{"compound": "hydroxylated monoclinic HfO2(-111), with 2.3 terminal OH and 2.3 bridging OH per nm²", "system": "surface O atom (bonded to Hf, and to Ga of the adsorbate; 0.1 Å above the adsorbate-free surface's top heavy atom) beside the adsorbed product of the step O-H* + O-Ga(OH)2* → (O)2Ga(OH)* + H2O (earlier: GaMe3 binds at O-H and loses Me as CH4, then H2O replaces the grafted group's Me with OH, releasing CH4 (twice)), coverage 0.76 per nm²", "method": "HSE06 ΔSCF on r2SCAN+rVV10 geometries", "remark": "its lab check passed, but had no case like this; the product may have lower forms", "core-level O 1s binding energy (from the vacuum level of the adsorbate-free surface, calibrated to one measured line) [eV]": 534.93, "core-level O 1s binding-energy shift (relative to the substrate's own line) [eV]": -0.27}
{"compound": "α-cristobalite SiO2(101) with 4.9 single silanols per nm²", "system": "surface O atom (bonded to Si, and to Hf of the adsorbate; 0.4 Å below the adsorbate-free surface's top heavy atom) beside the adsorbed product of the step O-Hf(NEtMe)3* + HCOOH → O-Hf(NEtMe)2(O2CH)* + HNEtMe (earlier: Hf(NEtMe)4 binds at O-H and loses NEtMe as HNEtMe), coverage 0.61 per nm²", "method": "PBEsol ΔSCF on r2SCAN+rVV10 geometries", "remark": "its lab check passed, but had no case like this; the product may have lower forms", "core-level O 1s binding energy (from the vacuum level of the adsorbate-free surface, calibrated to one measured line) [eV]": 536.81, "core-level O 1s binding-energy shift (relative to the substrate's own line) [eV]": -1.13}
{"compound": "bare, unpassivated (-111) surface of the monoclinic polymorph of ZrO2", "system": "O atom (in C12H10Co2O6; bonded to C, and to Zr of the surface; O-C 1.24 Å, O-surface Zr 2.22 Å) of reacted dicobalt hexacarbonyl tert-butylacetylene (rearranged), at a coverage of 0.75/nm²", "method": "PBEsol ΔSCF on r2SCAN+rVV10 geometries", "remark": "its lab check passed, but had no case like this; other products may be lower", "core-level O 1s binding energy (from the vacuum level of the adsorbate-free surface, calibrated to one measured line) [eV]": 537.00, "core-level O 1s binding-energy shift (relative to the substrate's own line) [eV]": 1.66}
{"compound": "hydroxylated alpha-phase Al2O3 (0001) with 15.3 × 10¹⁴ bridging OH groups per cm²", "system": "surface O atom (bonded to H and 2 Al, and to Mg of the adsorbate; donating 2 H bonds to O; level with the adsorbate-free surface's top heavy atom; one of 3 alike) beside intact adsorbed MgCp2, at a coverage of 0.73/nm²", "method": "r2SCAN ΔSCF on r2SCAN+rVV10 geometries", "remark": "its lab check passed, but had no case like this; partly dissociated, with a bond stretched by over 18%", "core-level O 1s binding energy (from the vacuum level of the adsorbate-free surface, calibrated to one measured line) [eV]": 535.83, "core-level O 1s binding-energy shift (relative to the substrate's own line) [eV]": 1.59, "initial-state part of the O 1s shift (relative to the substrate's own line) [eV]": 0.98, "final-state (screening) part of the O 1s shift (relative to the substrate's own line) [eV]": 0.61}
{"compound": "hydroxylated (001) face of anatase-phase TiO2 bearing 4.7 terminal OH groups per square nanometer", "system": "surface O atom (bonded to H and Ti, and to Al of the adsorbate; donating an H bond to O; level with the adsorbate-free surface's top heavy atom) beside the adsorbed product of the step O-H* + AlCl3 → O-AlCl2* + HCl, at a coverage of 0.78/nm²", "method": "PBEsol ΔSCF on r2SCAN+rVV10 geometries", "remark": "its lab check passed, but had no case like this; the real surface's full reconstruction is left out; the product may have lower forms", "core-level O 1s binding energy (from the vacuum level of the adsorbate-free surface, calibrated to one measured line) [eV]": 537.72, "core-level O 1s binding-energy shift (relative to the substrate's own line) [eV]": 2.03}
{"compound": "OH-terminated amorphous InGaZnO4 (6.9 OH nm⁻²)", "system": "surface O atom (bonded to H and In; accepting an H bond from O, donating an H bond to O; level with the adsorbate-free surface's top heavy atom) beside the adsorbed product of the step O-Si(OEt)3* + H2O → O-Si(OH)(OEt)2* + EtOH (earlier: Si(OEt)4 binds at O-H and loses OEt as EtOH), at a coverage of 0.86/nm²", "method": "r2SCAN ΔSCF on r2SCAN+rVV10 geometries", "remark": "its lab check passed, but had no case like this; one small patch, and a learned potential made the glass; the surface is metastable, as it has a lower form; the product may have lower forms", "core-level O 1s binding energy (from the vacuum level of the adsorbate-free surface, calibrated to one measured line) [eV]": 535.40, "core-level O 1s binding-energy shift (relative to the substrate's own line) [eV]": 0.86, "initial-state part of the O 1s shift (relative to the substrate's own line) [eV]": -0.29, "final-state (screening) part of the O 1s shift (relative to the substrate's own line) [eV]": 1.15}
{"compound": "TiN(111) with a complete O monolayer at the would-be N positions and 1/3 ML of H bound to O", "system": "surface O atom (bonded to 3 Ti, and to Si of the adsorbate; 0.1 Å above the adsorbate-free surface's top heavy atom) beside the adsorbed product of the step O-H* + SiH3(NiPr2) → O-SiH3* + HNiPr2, at a coverage of 1.08/nm²", "method": "r2SCAN ΔSCF on r2SCAN+rVV10 geometries", "remark": "its lab check passed, but had no case like this; an idealized termination; the product may have lower forms", "core-level O 1s binding energy (from the Fermi level, calibrated to one measured line) [eV]": 531.98}
{"compound": "clean Pd(111)", "system": "O atom (in C5MoO5; bonded to C; O-C 1.16 Å; one of 3 alike) of reacted Mo(CO)6 (split into C5MoO5 (on Pd) and CO (on Pd)), at a coverage of 0.95/nm²", "method": "r2SCAN ΔSCF on r2SCAN+rVV10 geometries", "remark": "its lab check passed, but had no case like this; other products may be lower", "core-level O 1s binding energy (from the Fermi level, calibrated to one measured line) [eV]": 531.27}